ordered Zn0.5Cd0.5Te (P-4m2); DFT-PBE; enthalpy of mixing ΔH_mix from the F-43m end members CdTe and ZnTe 10.70 meV/atom
InAl2P3 (I-4m2), on the lattice of InAl2As3; SCAN; orientationally averaged effective hole mass (harmonic average) 0.281 m_0